First-principles data

| Crystal | Space group | System | Method | Result |
|---|---|---|---|---|
| AlGa3P4 | P-43m | - | WC | electron band mass 0.31 m₀ |
| cubic V6SnSb | Pm-3 | - | DFT (PBE) | unit-cell parameter a 4.948 Å; D_calc 7.487 g/cm^3; mean nearest-neighbor separation 2.511 Å; minimum distance from V to its nearest neighbors 2.426 Å; maximum first-shell bond length around vanadium 3.030 Å |
| Ca3Ag3PAs2 | P-6 | +1.2% biaxial strain in the (0001) plane | DFT (PBEsol) | volume 20.4 A^3/atom |
| monoclinic PtNiSi2 | P21/m | Pm ordering, 50% unlike pairs | DFT (PBEsol) | density of states within about 0.4 eV of the Fermi energy 0.320 states/eV per atom |